Compound	Theory	Remark	d(Hf–N) in the adsorbate [Å]
Hf(NH3)Cp adsorbed on Hf/N-terminated HfN(100)	rev-vdW-DF2	some starts fell apart, so it may be short-lived	2.34